{"compound": "GaAs", "system": "nearest-neighbor V_{As}–Mg_{Ga} pair, charge +1, spin 1/2, about C3v symmetry, nucleus: As with 4 Ga at 2.45 to 2.46 Å, 6.03 Å from the atom with the most spin, mean of 6 alike", "method": "DD-PBE0 on HSE06 geometries", "remark": "this charge is never the stable one; not fully relaxed", "⁷⁵As nuclear quadrupole coupling constant [MHz]": 10.5, "integrated spin magnetization in the atom's Voronoi volume [electrons]": 0.004}